Calculated properties

DFT-r2SCAN predicts that AgIn(SeO4)2 (space group C2/m, no. 12) has a per-axis rms displacement of Ag atoms from equilibrium at 0 K of 0.053 Å, a per-axis rms displacement of In atoms from equilibrium at 0 K of 0.038 Å, a per-axis rms displacement of Se atoms from equilibrium at 0 K of 0.038 Å and a per-axis rms displacement of O atoms from equilibrium at 0 K of 0.067 Å. DFT-r2SCAN gives RbAu(IO3)4 (space group C2, no. 5) (T/K = 300) a median MFP of heat-carrying phonons of 12 nm, a median heat-carrier speed of 1.6 km s⁻¹ and a thermal-conductivity-weighted median phonon lifetime of 6.9 ps. DFT-HSE06 predicts that the Si 2p3/2 core level of orthorhombic ZnSiN2 (space group Pna21) has a binding energy with respect to the top of the valence band of 98.69 eV. DFT-r2SCAN predicts that BaPtSn intermetallic (space group P2_13, no. 198) has an electron-phonon interaction constant λel-ph of 0.18, a proportion of the total e-ph coupling strength λ carried by the three lowest-lying branches of 16 %, a Tc of 0.00 K, an anisotropic Tc of 0.00 K, a phonon-enhanced Sommerfeld coefficient of 1.7 mJ/(K² mol of formula units) and a density of states at the Fermi level for both spins of 0.20 per eV per atom. r²SCAN+SOC gives palladium(II) nitrate (space group P2_1/c, no. 14) a ni at 900 K of 2.7e+16 per cm³. DFT-r2SCAN gives Y3CuSnS7 (yttrium copper tin sulfide) (space group P6_3, no. 173) (remark: signs depend on the cell's orientation) a piezoelectric constant e14 of -0.08 C m⁻², a piezoelectric constant e15 of -0.17 C m⁻², a piezoelectric constant e31 of -0.07 C m⁻² and a piezoelectric constant e33 of 0.86 C m⁻². HSE06+SOC gives holes in BaAl4O7 (space group C2/c) a maximum PF/τ at 300 K of 15 ×10¹⁰ W/(m K² s), a maximum PF/τ at 600 K of 21 ×10¹⁰ W/(m K² s) and a maximum PF/τ at 900 K of 24 ×10¹⁰ W/(m K² s). r²SCAN+rVV10 predicts that InGa2As3 (space group Cc) (at 600 K) has a lattice contribution to the thermal conductivity along a within one grain of size 100 nm of 4.1 W/m-K, a κL along b in a single 100 nm grain of 3.6 W/m-K and a phonon thermal conductivity in the c direction inside one 100 nm grain of 3.9 W/m-K. r²SCAN+rVV10 gives Cd4TeSe3 (space group R3m, no. 160) (remark: without LO-TO splitting) a maximum zone-center phonon frequency (no LO-TO splitting) of 198 cm-1. DFT-r2SCAN gives Sr2YSbO6 (space group P2_1/c, no. 14) (T/K = 600) a lattice contribution to the thermal conductivity along a within one grain of size 100 nm of 1.6 W/m-K, a κL along b in a single 100 nm grain of 1.6 W/m-K and a phonon thermal conductivity in the c direction inside one 100 nm grain of 1.6 W/m-K. DFT-HSE06 predicts that Cs3(B12H12)Cl (space group R-3m, no. 166) has an optical dielectric constant of 2.79, a refraction index of 1.67, a birefringence magnitude of 0.003, a sub-bandgap reflectance of 0.063 and an electronic polarizability of 32.8 Å³ per formula unit. DFT-r2SCAN predicts that MgGa2SiAs4 (space group I-42m, no. 121) has a maximum polar-mode LO frequency ωLO of 397 cm-1. DFT-r2SCAN gives Ba2Y3Si2O8F5 (space group Pba2, no. 32) a per-axis rms displacement of Ba atoms from equilibrium at 0 K of 0.038 Å, a per-axis rms displacement of Y atoms from equilibrium at 0 K of 0.035 Å, a per-axis rms displacement of Si atoms from equilibrium at 0 K of 0.041 Å, a per-axis rms displacement of O atoms from equilibrium at 0 K of 0.058 Å and a per-axis rms displacement of F atoms from equilibrium at 0 K of 0.066 Å. DFT-r2SCAN predicts that antiperovskite Mn3SnN (space group Pm-3m) has a per-axis rms displacement of Mn atoms from equilibrium at 0 K of 0.044 Å, a per-axis rms displacement of Sn atoms from equilibrium at 0 K of 0.035 Å and a per-axis rms displacement of N atoms from equilibrium at 0 K of 0.055 Å. DFT-r2SCAN gives SrCa2O3 (strontium calcium oxide) (space group P-3m1, no. 164) a specific heat at constant volume at 298 K of 0.597 J g⁻¹ K⁻¹. DFT-r2SCAN predicts that triclinic bismuth tantalate has a frequency of the highest phonon mode of 915 cm-1, a mean vibrational frequency of 321 cm-1, a Debye temperature ΘD based on the mean phonon frequency ⟨ω⟩ of 616 K, a largest gap in the phonon spectrum of 0 cm-1, a phonon zero-point energy EZP of 59.7 meV per atom and a specific heat at constant volume at 298 K of 0.262 J g⁻¹ K⁻¹.